| compound | system | functional | remark | result |
|---|---|---|---|---|
| wurtzite beryllia | interstitial H next to interstitial H, in its lowest form at each charge | HSE06 hybrid DFT | not checked against measurements | algebraically smallest eigenvalue of Pij, the elastic dipole tensor, in the 0 charge state (positive if the crystal expands) 9.3 eV; intermediate eigenvalue of the elastic dipole tensor in charge state 0 (positive for lattice expansion) 9.3 eV; P1 in the 0 charge state (elastic dipole principal values ordered P1 ≥ P2 ≥ P3, positive for dilatation of the crystal) 9.6 eV |
| amorphous InGaZnO4 cooled from the melt at 270 K/ps | O atom (bonded to 2 In, 1 Ga and 1 Zn at 1.83 to 2.27 Å), defect-free, quenched sample 6 | LAK on r2SCAN geometries | such values missed their lab check; a learned potential made the glass | electric quadrupole coupling constant C_Q of the O-17 nucleus -1.50 MHz |
| 4H-silicon carbide | carbon divacancy, on the quasi-cubic site of C and the quasi-cubic site of C, net spin 1 μB at charge -1 and 0 μB at charge -2 | HSE06 hybrid DFT | such values missed their lab check | Franck–Condon energy EFC in final charge state -1, from the ground-state geometry of initial charge state -2 0.45 eV; S (q = -1, from the q = -2 geometry) 14; effective mode energy in charge state -1, one-dimensional -1/-2 configuration coordinate 26 meV; Franck–Condon energy EFC in final charge state -2, from the ground-state geometry of initial charge state -1 0.40 eV; S (q = -2, from the q = -1 geometry) 9.8; effective mode energy in charge state -2, one-dimensional -1/-2 configuration coordinate 34 meV |
| Zn(C2H5)2* dissociation into Zn(C2H5)* and C2H5* on Co(0001) | - | harmonic transition-state theory on optB88-vdW//rev-vdW-DF2 | the same calculation in rev-vdW-DF2 missed its lab check on barriers; it probably has a faster way to split; no saddle, as the path falls straight to the products; a reactant or product has no intact minimum | log10 kb (s⁻¹ per site, unit coverages) at 300 °C 6.8 |